Computed values

NbPd2Si2W [P2_1/m], (010) surface, t_film = 3.7 Å | TM | work function φ: 4.65 eV
NOSbTh2, (100) thin film, approximately 10 Å thick, with Hf on the outermost Th sites | HISS | work function φ: 3.69 eV
C6Nb2Ta3V [C2/m], (010) surface, t_film = 14.0 Å | DFT-HSE06 | work function φ: 3.74 eV
GaPd5Pt6 [Immm], (001) surface, t_film = 17.5 Å | DFT-r2SCAN | work function φ: 5.27 eV
SrCuZnGe2 [P4/nmm], (100) surface, 4.3 Å film | DFT-r2SCAN (remark: doubtful) | work function φ: 3.65 eV
Mo4Rh5Zn [P4/mmm], (101) surface, 5.4 Å film | DFT-PBEsol | work function φ: 4.34 eV
InNb2Ti2, (010) thin film, around 11 Å in thickness, indices relative to the ordered structure's axes, outermost In exchanged for Al | DFT-PBEsol | work function φ: 4.21 eV
C4NbTa2W [R3m], (11-20) surface, t_film = 7.8 Å | DFT-PBEsol | work function φ: 4.25 eV
AlRu4Ti5 [P4/mmm], (110) surface, t_film = 6.5 Å | DFT-PBEsol | work function φ: 4.60 eV
Ni6Ti7 [R-3m], (10-11) surface, t_film = 4.1 Å | DFT-r2SCAN | work function φ: 4.03 eV
Fe3Ge [Pm-3m], (311) surface, 6.5 Å film | DFT-r2SCAN | work function φ: 4.36 eV
CdI2, I-site Te in a sheet, 1/24 substitution | GAM | work function φ: 5.92 eV